Computed values

When TiSiC2 (P3m1) (-0.8% uniaxial strain along [11-20]) is calculated with GGA-PBEsol (remark: doubtful), the mean electron mass is 1.03 m_e. We ran GGA-PBE on GeSiN2O (Cc) (-3% biaxial strain in the (001) plane) and found that its mean electron mass is 0.43 m_e. When MoW₃O₁₂ (I4mm, tetragonal) (under 4 GPa pressure) is calculated with GGA-PBEsol (remark: doubtful), the mean electron mass is 0.23 m_e. We ran GGA-PBE on SnTi₂Pb₃O₉ (Pm, monoclinic) (-1.6% [010] uniaxial strain) (remark: doubtful) and found that its mean electron mass is 0.78 m_e. When ZrGe₂O₆ (C222, orthorhombic) is calculated with GGA-PBE, the mean electron mass is 0.88 m_e. We ran LDA on marcasite-type FeP2 (Pnnm) (+1.5% biaxial strain in the (001) plane) (remark: doubtful: the gap is so narrow that the bands may be inverted) and found that its mean electron mass is 1.02 m_e. When Ge₃Si₃N₈ (Pm, monoclinic) (-1% biaxial strain parallel to (010)) is calculated with PBE+D3, the mean electron mass is 0.45 m_e. We ran GGA-PBEsol on GaScMgO₄ (R3m, rhombohedral) (-1.5% biaxial strain parallel to (0001)) and found that its mean electron mass is 0.41 m_e.